First-principles data

Formula  Case  Theory  Remark  Result
CH2OH adsorbed on Mo(321) precovered with 3.6 N(CH3)2 per nm²  1.11 nm² cell  rev-vdW-DF2  -  net Bader charge of the adsorbate -0.46 e; ΔΦ_ads -0.05 eV; maximum harmonic vibrational wavenumber of the adsorbate 3064 cm^-1
CHCCCO adsorbed on the Ir(100) surface  -  rev-vdW-DF2  -  net Bader charge of the adsorbate -0.59 e; ΔΦ_ads at an area of 1.19 nm² per adsorbate -0.01 eV; maximum harmonic vibrational wavenumber of the adsorbate 3024 cm^-1
SiH2OC(CF3)(CHC(CF3)(O)) adsorbed on Rh(100)  -  rev-vdW-DF2  some starts fell apart, so it may be short-lived  net Bader charge of the adsorbate -0.43 e; ΔΦ_ads at an area of 1.82 nm² per adsorbate 0.16 eV; maximum harmonic vibrational wavenumber of the adsorbate 3084 cm^-1
MoF₅_ad on the Si termination of tetragonal MoSi₂(112) already bearing Mo adatoms at an areal density of 19.4 nm⁻²  1.24 nm² of surface per periodic cell  rev-vdW-DF2  the surface itself rearranges; an adsorbed state may be short-lived; it may split as it lands  net Bader charge of the adsorbate -1.70 e; ΔΦ_ads 0.65 eV; maximum harmonic vibrational wavenumber of the adsorbate 597 cm^-1
SiH3(NEt2) adsorbed on bare monoclinic ZrO2(-111)  molecular adsorption, coverage 0.75 nm⁻²  r2SCAN+rVV10  -  net Bader charge of the adsorbate 0.20 e; vacuum level shift upon adsorption -0.25 eV
CH3CH2O adsorbed on Ru(0001) precovered with 4.9 C2H5 per nm²  1.02 nm² cell  rev-vdW-DF2  the layer has a lower arrangement that the search missed; the search may have missed a lower arrangement of the layer  net Bader charge of the adsorbate -0.51 e; ΔΦ_ads -0.12 eV; maximum harmonic vibrational wavenumber of the adsorbate 3028 cm^-1
SiHI2 adsorbed on Si-terminated CoSi2(111) precovered with 1.8 PF3 per nm²  1.12 nm² cell  rev-vdW-DF2  -  net Bader charge of the adsorbate -0.04 e; ΔΦ_ads 0.12 eV; maximum harmonic vibrational wavenumber of the adsorbate 2086 cm^-1
AlI₃ adsorbed on (110)-oriented, Al/Ir-terminated IrAl after prior adsorption of 2.9 PF₃ per nm²  1.02 nm² of surface per periodic cell  rev-vdW-DF2  an adsorbed state may be short-lived  net Bader charge of the adsorbate 0.48 e; ΔΦ_ads -0.01 eV; maximum harmonic vibrational wavenumber of the adsorbate 415 cm^-1